{"formula": "CaBrCl", "sg": "P2/m", "case": "+2.4% biaxial strain in the (001) plane, other dimensions held", "xc": "rSCAN", "mean electron effective mass [electron masses]": 0.51}
{"formula": "AlB5N6", "sg": "Amm2", "case": "P = 3 GPa", "xc": "rev-vdW-DF2", "mean electron effective mass [electron masses]": 0.52}
{"formula": "Sn3Ge3N8", "sg": "C2", "case": "-0.5% uniaxial strain parallel to [100]", "xc": "RPBE", "mean electron effective mass [electron masses]": 0.13}
{"formula": "Be4TeO7", "sg": "F-43m", "case": "(111) biaxial strain, ε = -0.5%", "xc": "DFT-PBEsol", "mean electron effective mass [electron masses]": 0.31}
{"formula": "soda niter (NaNO3)", "case": "+1.5% (11-20) biaxial strain, out-of-plane dimension fixed", "xc": "DFT (LDA)", "mean electron effective mass [electron masses]": 2.42}
{"formula": "MgCd2BeTe4", "sg": "Cm", "xc": "GLLB-SC", "mean electron effective mass [electron masses]": 0.14}
{"formula": "CdZn2Te3", "sg": "P3m1", "case": "+1% uniaxial strain parallel to [1-100]", "xc": "PBEsol+D3", "mean electron effective mass [electron masses]": 0.06}
{"formula": "InAlP2", "sg": "R3m", "case": "+1% biaxial strain in the (0001) plane", "xc": "DFT (r2SCAN)", "mean electron effective mass [electron masses]": 0.39}
{"formula": "YIn2AlO6", "sg": "R3", "case": "-0.8% uniaxial strain parallel to [0001]", "xc": "DFT-PBE", "mean electron effective mass [electron masses]": 0.29}
{"formula": "Ba2Sb2O5", "sg": "P21/c", "case": "-1% biaxial strain in the (001) plane", "xc": "PBEsol+D3(BJ)", "mean electron effective mass [electron masses]": 0.53}
{"formula": "GaIn3O6", "sg": "R3", "xc": "DFT (LDA)", "mean electron effective mass [electron masses]": 0.17}
{"formula": "2H-tungsten(IV) selenide", "sg": "P6_3/mmc", "case": "(0001) biaxial strain, ε = -1%", "xc": "DFT-PBEsol", "mean electron effective mass [electron masses]": 0.41}
{"formula": "Sc2InAlN4", "sg": "R-3m", "case": "-1.2% biaxial strain in the (0001) plane", "xc": "DFT-PBE", "mean electron effective mass [electron masses]": 0.50}
{"formula": "LaCuS2", "sg": "P21/c", "case": "+1% uniaxial strain along [010]", "xc": "DFT-PBE", "mean electron effective mass [electron masses]": 0.49}
{"formula": "cubic perovskite CaHfO3", "sg": "Pm-3m", "xc": "DFT-PBE", "mean electron effective mass [electron masses]": 0.52}
{"formula": "SrMgO2", "sg": "Pnma", "xc": "DFT-PBEsol", "mean electron effective mass [electron masses]": 0.36}
{"formula": "In2NCl", "sg": "Pmn2_1", "xc": "DFT (LDA)", "mean electron effective mass [electron masses]": 0.23}
{"formula": "TaVMoO8", "sg": "Cm", "case": "-2% uniaxial strain along [001]", "xc": "r2SCAN+rVV10", "mean electron effective mass [electron masses]": 1.17}
{"formula": "HfZrS4", "sg": "P-3m1", "case": "-2.4% uniaxial strain along [1-100], other dimensions held", "xc": "DFT (LDA)", "mean electron effective mass [electron masses]": 0.46}
{"formula": "Sn4Ge2SeTe5", "sg": "P3m1", "case": "(0001) biaxial strain, ε = +1.5%", "xc": "DFT-PBE", "remark": "doubtful", "mean electron effective mass [electron masses]": 0.34}
{"formula": "KLiTa2O6", "sg": "R32", "xc": "DFT-PBE", "mean electron effective mass [electron masses]": 0.50}
{"formula": "Hf2Zr3O10", "sg": "I4/mmm", "case": "(001) biaxial strain, ε = +2%", "xc": "DFT (r2SCAN)", "mean electron effective mass [electron masses]": 0.81}
{"formula": "GeSn2ZnO4", "sg": "P4mm", "xc": "DFT (LDA)", "mean electron effective mass [electron masses]": 0.39}
{"formula": "Cs3AgO", "sg": "P6_3/mmc", "case": "(10-10) biaxial strain, ε = -1%", "xc": "DFT-PBEsol", "remark": "doubtful", "mean electron effective mass [electron masses]": 0.56}
{"formula": "Ga8P3As5", "sg": "P2", "case": "-0.75% uniaxial strain along [100]", "xc": "DFT (r2SCAN)", "mean electron effective mass [electron masses]": 0.08}
{"formula": "orthorhombic SiS2", "sg": "Ibam", "case": "at 8 GPa", "xc": "PBE+D3(BJ)", "mean electron effective mass [electron masses]": 0.52}
{"formula": "Sc3InN4", "sg": "C2/m", "xc": "DFT-PBE", "mean electron effective mass [electron masses]": 0.49}
{"formula": "Zr3Si3N8", "sg": "P-6", "xc": "DFT-PBEsol", "mean electron effective mass [electron masses]": 0.47}
{"formula": "WMoSe4", "sg": "P-6m2", "case": "(0001) biaxial strain, ε = -1%", "xc": "GLLB-SC", "mean electron effective mass [electron masses]": 0.52}
{"formula": "bismuth antimonate", "sg": "P2_1/c", "case": "(001) biaxial strain, ε = -4.5%", "xc": "DFT-PBEsol", "mean electron effective mass [electron masses]": 0.42}
{"formula": "Cu8O2SeS", "sg": "F-43m", "xc": "rev-vdW-DF2", "mean electron effective mass [electron masses]": 0.55}
{"formula": "MgNi2O3", "sg": "P-3m1", "case": "-1% biaxial strain in the (0001) plane", "xc": "DFT-PBEsol", "remark": "doubtful: the gap is so narrow that the bands may be inverted", "mean electron effective mass [electron masses]": 1.05}